Zr4Sb2AsP in No. 164; PBEsol; mean density of states in a window of roughly ±0.4 eV centred on EF: 0.307 states/eV per atom
HfCo2NiSi5 in No. 156, neutral nitrogen at an interstitial site (N(i)), 36-atom simulation cell; r2SCAN+rVV10; mean density of states in a window of roughly ±0.4 eV centred on EF: 0.363 states/eV per atom